Crystal  Space group  Case  Method  Calculated band-gap energy [eV]
B3P2Sb(11-20) surface  P3m1  slab thickness = 5.1 Å  DFT (LDA)  0.00
Nb2GaC  P63/mmc  (10-10) surface, 13.4 Å film  DFT-PBE  0.00